Calculated properties

Ni₄ZrSc₅ [P4/mmm, tetragonal]
functional: r²SCAN
Sc 3d partial density of states at the Fermi level per eV per Sc atom: 0.58
Zr 4d partial density of states at the Fermi level per eV per Zr atom: 1.22
Ni 3d partial density of states at the Fermi level per eV per Ni atom: 0.41

ThRu4B4 [I41/acd]
functional: r²SCAN
Th 6d partial density of states at the Fermi level per eV per Th atom: 0.068
Th 5f partial density of states at the Fermi level per eV per Th atom: 0.049
Ru 4d partial density of states at the Fermi level per eV per Ru atom: 0.18
B 2p partial density of states at the Fermi level per eV per B atom: 0.053

Sn₂InRh [Cmcm, orthorhombic]
functional: r²SCAN
Rh 4d partial density of states at the Fermi level per eV per Rh atom: 0.52
In 5s partial density of states at the Fermi level per eV per In atom: 0.15
In 5p partial density of states at the Fermi level per eV per In atom: 0.15
Sn 5s partial density of states at the Fermi level per eV per Sn atom: 0.14
Sn 5p partial density of states at the Fermi level per eV per Sn atom: 0.15

Ni2NbSb [P63/mmc]
functional: r²SCAN
Ni 3d partial density of states at the Fermi level per eV per Ni atom: 0.15
Nb 4d partial density of states at the Fermi level per eV per Nb atom: 0.52
Sb 5s partial density of states at the Fermi level per eV per Sb atom: 0.020
Sb 5p partial density of states at the Fermi level per eV per Sb atom: 0.063

Al₅Pd₂Mg [Immm, orthorhombic]
functional: r²SCAN
Pd 4d partial density of states at the Fermi level per eV per Pd atom: 0.17
Al 3p partial density of states at the Fermi level per eV per Al atom: 0.32

Y₆GeSe₃S₂ [C2/m, monoclinic]
functional: r²SCAN
Y 4d partial density of states at the Fermi level per eV per Y atom: 0.59
Ge 4s partial density of states at the Fermi level per eV per Ge atom: 0.005
Ge 4p partial density of states at the Fermi level per eV per Ge atom: 0.11
Se 4p partial density of states at the Fermi level per eV per Se atom: 0.076
S 3p partial density of states at the Fermi level per eV per S atom: 0.047

Al₉NiCa [P6₃/mmc, hexagonal]
functional: r²SCAN
Ca 3d partial density of states at the Fermi level per eV per Ca atom: 0.26
Ni 3d partial density of states at the Fermi level per eV per Ni atom: 0.23
Al 3p partial density of states at the Fermi level per eV per Al atom: 0.19

Co₂La₈C [C2/m, monoclinic]
functional: r²SCAN
La 5d partial density of states at the Fermi level per eV per La atom: 0.77
La 4f partial density of states at the Fermi level per eV per La atom: 0.077
Co 3d partial density of states at the Fermi level per eV per Co atom: 0.47
C 2p partial density of states at the Fermi level per eV per C atom: 0.17